Simulation summary

| Compound | Symmetry | Case | Functional | Remark | a_iso(²³Na) [MHz] | Axial component (A∥ − A_iso)/2 of the sodium-23 hyperfine tensor [MHz] |
|---|---|---|---|---|---|---|
| periclase (MgO) | - | sodium atom occupying a magnesium lattice site next to a boron atom occupying a magnesium lattice site, charge +1, spin 1/2, about C1 symmetry, nucleus: Na with 6 O at 2.20 to 2.28 Å, part of the defect, 2.27 Å from the atom with the most spin | r²SCAN on HSE06 geometries | the isotropic part lacks core polarization | -3.33 | 1.92 |
| α-quartz SiO2 | P3221 | interstitial sodium next to a carbon atom occupying a silicon lattice site, charge 0, spin 1/2, about C1 symmetry, nucleus: Na with 6 O at 2.10 to 2.77 Å, part of the defect, 2.91 Å from the atom with the most spin | DD-PBE0 on HSE06 geometries | the isotropic part lacks core polarization | 7.91 | 0.81 |